DFT results

compound & space group & system & functional & remark & result \\
\hline
orthorhombic HfRhPdCu & Pmmm & - & PET-OMat-S (machine-learned potential) & - & compression modulus 178 GPa \\
Sc3N2 & R-3m & - & N12 & - & volume 13.8 Å^3/atom \\
tetragonal MgHg$_{2}$Zn$_{2}$Se$_{5}$ & I$\bar{4}$m2 & - & GW (G₀W₀@r2SCAN) & - & calculated band gap 1.35 eV \\
orthorhombic PdGe$_{2}$ & Pnnm & - & PET-OMat-S (machine-learned potential) & without LO-TO splitting & highest phonon wavenumber at q = 0 (without LO–TO splitting) 221 cm⁻¹ \\
orthorhombic InGa$_{2}$AlSb$_{4}$ & Amm2 & - & LDA & - & formation energy from the elements -0.11 eV atom⁻¹ \\
SrHfV2O8 & C2/m & - & BLYP+U & - & effective mass of electrons 1.20 m0 \\
rhombohedral Ga$_{3}$AlP$_{3}$Sb & R3m & keeping the Ga$_{3}$AlAs$_{3}$Sb lattice & PET-OMat-S (machine-learned potential) & - & lowest zone-center optical phonon frequency (negative if imaginary) 50.11 cm⁻¹ \\
tetragonal WRu$_{2}$In & P4/mmm & - & r2SCAN+D3(BJ)-ATM+SOC & - & formation energy from the elements -0.01 eV atom⁻¹ \\
CuZnAs & Cmcm & - & r2SCAN & - & mean density of states in a window of roughly ±0.2 eV centred on E$_{F}$ 0.325 states/eV per atom \\
tetragonal SrPbN$_{2}$ & I$\bar{4}$2d & - & HSE06 & - & calculated E$_{g}$ (direct) 1.207 eV \\
tetragonal Zr$_{4}$CoPd & I422 & - & PET-OMat-S (machine-learned potential) & - & volume 19.4 Å^3/atom \\
fluorite-type NiSi$_{2}$ & - & - & PET-OMAD-S (machine-learned potential) & - & compression modulus 156 GPa \\
orthorhombic La$_{2}$PdCu & Amm2 & - & r2SCAN+rVV10 & - & formation energy from the elements -0.47 eV atom⁻¹ \\
Zn2AlIn3O8 & R-3m & - & PBEsol & - & mean electronic dielectric constant ε$_{∞}$ 4.452; mean long-wavelength refractive index 2.110; n$_{e}$ − n$_{o}$ -0.015 \\
tetragonal LiBaTlSb$_{2}$ & I$\bar{4}$m2 & - & MACE-MPA-0 (machine-learned potential) & - & volume 32.0 Å^3/atom \\
trigonal Sn$_{2}$Bi$_{2}$STe$_{4}$ & P$\bar{3}$m1 & - & LAK & - & harmonic mean of the directional hole effective masses 0.137 m0 \\